Simulation summary

amorphous InGaZnO4 of low density (5.53 g/cm³), O atom (bonded to 2 In and 2 Ga; 2.81 Å from the defect) at an O vacancy (charge 0; the missing O was bonded to 3 In and 1 Ga; nearest metals In at 1.7 Å, Ga at 1.8 Å, In at 2.4 Å, In at 2.6 Å and Zn at 3.3 Å)
functional: r²SCAN
remark: such values missed their lab check; a learned potential made the glass
¹⁷O quadrupole coupling constant (C_Q): 3.21 MHz
η (EFG): 0.81